{"compound": "freestanding (011)-oriented Hf0.5Zr0.5O2 thin film 8 cation layers thick, cut from the ferroelectric orthorhombic Pca2_1 phase", "system": "polar axis along c, alternating Hf/Zr layers, 3 OH⁻ added to the positive face and 3 H⁺ to the negative face per 1×2 cell (75 Å²)", "method": "r2SCAN+rVV10", "remark": "not checked against measurements; it may have no barrier to the lower form; only metastable", "change from the bulk in the spacing between cation layers 7 and 8 (counted from the polarization's positive face) [%]": -5.7}
{"compound": "freestanding (011)-oriented ZrO2 thin film 12 cation layers thick, cut from the ferroelectric orthorhombic Pca2_1 phase", "system": "polar along c, F⁻ addition (positive face) paired with O-to-F exchange (negative face), 1 of each per cell, in-plane area 38 Å²", "method": "r2SCAN+rVV10", "remark": "not checked against measurements", "change from the bulk in the spacing between cation layers 7 and 8 (counted from the polarization's positive face) [%]": -0.5, "change from the bulk in the spacing between cation layers 8 and 9 (counted from the polarization's positive face) [%]": 0.8, "change from the bulk in the spacing between cation layers 9 and 10 (counted from the polarization's positive face) [%]": -1.4, "change from the bulk in the spacing between cation layers 10 and 11 (counted from the polarization's positive face) [%]": 4.4, "change from the bulk in the spacing between cation layers 11 and 12 (counted from the polarization's positive face) [%]": -9.6}
{"compound": "a free-standing (10-10) film of 12 cation layers cut from α (corundum, R-3c) Al2O3", "system": "indexed on a 4.8 × 4.8 × 13.0 Å cell, with 2 × (O replaced by 2 F) on each face per 62 Å² cell", "method": "r2SCAN+rVV10", "remark": "not checked against measurements", "change from the bulk in the spacing between cation layers 7 and 8 (counted from the face with the higher vacuum level) [%]": -0.4, "change from the bulk in the spacing between cation layers 8 and 9 (counted from the face with the higher vacuum level) [%]": 0.7, "change from the bulk in the spacing between cation layers 9 and 10 (counted from the face with the higher vacuum level) [%]": -1.5, "change from the bulk in the spacing between cation layers 10 and 11 (counted from the face with the higher vacuum level) [%]": 3.8, "change from the bulk in the spacing between cation layers 11 and 12 (counted from the face with the higher vacuum level) [%]": -3.0}
{"compound": "freestanding (011)-oriented HfO2 thin film 8 cation layers thick, cut from the ferroelectric orthorhombic Pca2_1 phase", "system": "polar axis ∥ c, biaxial strain ε = +3%, uncapped, P+ and P− faces as in the as-cut film", "method": "r2SCAN+rVV10", "remark": "this method missed its lab check; the film left that phase as it relaxed, and what it became depends on the search", "change from the bulk in the spacing between cation layers 7 and 8 (counted from the polarization's positive face) [%]": -40.5}
{"compound": "free-standing rock-salt (Fm-3m) MgO(210) slab with 16 cation layers", "system": "2×1 in-plane cell, uptake of 2 H2O per face per 39 Å²", "method": "r2SCAN+rVV10", "remark": "not checked against measurements", "change from the bulk in the spacing between cation layers 7 and 8 (counted from the surface, mean of both faces) [%]": -0.6, "change from the bulk in the spacing between cation layers 8 and 9 (counted from the surface, mean of both faces) [%]": 0.5}
{"compound": "isolated slab of 16 cation layers cleaved from bulk rutile GeO2 (P42/mnm) along the (001) plane", "system": "unpassivated", "method": "r2SCAN+rVV10", "remark": "this method missed its lab check", "change from the bulk in the spacing between cation layers 7 and 8 (counted from the surface, mean of both faces) [%]": -1.1, "change from the bulk in the spacing between cation layers 8 and 9 (counted from the surface, mean of both faces) [%]": 0.9}